Computed values

unsupported (110) slab of rutile GeO2 (space group P42/mnm) containing 4 cation layers, 2×1 in-plane cell, uptake of 1 H2O per face per 36 Å²
functional: one-shot HSE06 on r2SCAN+rVV10 orbitals and geometries
remark: not checked against measurements; sensitive to the arrangement of H
change in ionisation energy from the bare film (from the bulk band edge, mean of both faces): -1.16 eV

nonpolar o-phase (Pbcn) Hf0.5Zr0.5O2 (010) film with 6 layers of metal ions and vacuum on both sides, indexed with a = 4.9 Å, b = 5.7 Å, c = 5.2 Å, alternating Hf/Zr layers, coverage of 1 H2O per 26 Å² surface cell on each side
functional: one-shot HSE06 on r2SCAN+rVV10 orbitals and geometries
remark: not checked against measurements; it may have no barrier to the lower form; sensitive to the arrangement of H; only metastable
change in ionisation energy from the bare film (from the bulk band edge, mean of both faces): -0.19 eV

unsupported (001) nanosheet comprising 6 cationic layers of m-ZrO2 (P21/c), 1 O replaced by NH on each surface per 27 Å² cell
functional: one-shot HSE06 on r2SCAN+rVV10 orbitals and geometries
remark: not checked against measurements; sensitive to the arrangement of H
change in ionisation energy from the bare film (from the bulk band edge, mean of both faces): -0.97 eV

a free-standing (-101) film of 8 cation layers cut from monoclinic (P21/c) HfO2, with 4 H2O taken up on each face per 35 Å² cell
functional: one-shot HSE06 on r2SCAN+rVV10 orbitals and geometries
remark: not checked against measurements; some molecules are loosely bound and turn easily; sensitive to the arrangement of H
change in ionisation energy from the bare film (from the bulk band edge, mean of both faces): -0.94 eV

freestanding MgO thin film with (100) surfaces and 8 cation layers derived from the Fm-3m rocksalt structure, 2×2 in-plane cell, uptake of 4 H2O per face per 35 Å²
functional: one-shot HSE06 on r2SCAN+rVV10 orbitals and geometries
remark: not checked against measurements; sensitive to the arrangement of H
change in ionisation energy from the bare film (from the bulk band edge, mean of both faces): -0.48 eV

free-standing (001)-oriented anatase TiO2 film (I41/amd, 6 cation layers thick), 2×2 in-plane cell, uptake of 3 HF per face per 57 Å²
functional: one-shot HSE06 on r2SCAN+rVV10 orbitals and geometries
remark: not checked against measurements; sensitive to the arrangement of H
change in ionisation energy from the bare film (from the bulk band edge, mean of both faces): 0.58 eV

free-standing wz-ZnO(10-10) (bulk space group P6_3mc, thickness of 6 cation layers), 2×1 in-plane cell, uptake of 2 HCl per face per 34 Å²
functional: one-shot HSE06 on r2SCAN+rVV10 orbitals and geometries
remark: not checked against measurements; sensitive to the arrangement of H
change in ionisation energy from the bare film (from the bulk band edge, mean of both faces): 1.36 eV

free-standing wz-AlN(10-10) (bulk space group P6_3mc, thickness of 6 cation layers), 2×1 in-plane cell, uptake of 2 HCl per face per 31 Å²
functional: one-shot HSE06 on r2SCAN+rVV10 orbitals and geometries
remark: not checked against measurements; sensitive to the arrangement of H
change in ionisation energy from the bare film (from the bulk band edge, mean of both faces): 2.18 eV

unsupported 6-cation-layer slab model of the (100) surface of cubic fluorite CeO2 (Fm-3m), H2O uptake: 3 per 29 Å² per face
functional: one-shot HSE06 on r2SCAN+rVV10 orbitals and geometries
remark: not checked against measurements; some molecules are loosely bound and turn easily; sensitive to the arrangement of H
change in ionisation energy from the bare film (from the bulk band edge, mean of both faces): -0.71 eV

a free-standing (01-12) film of 8 cation layers cut from α (corundum, R-3c) Al2O3, indexed on a 4.8 × 4.8 × 13.0 Å cell, with 1 H2O taken up on each face per 24 Å² cell
functional: one-shot HSE06 on r2SCAN+rVV10 orbitals and geometries
remark: not checked against measurements; sensitive to the arrangement of H
change in ionisation energy from the bare film (from the bulk band edge, mean of both faces): -0.24 eV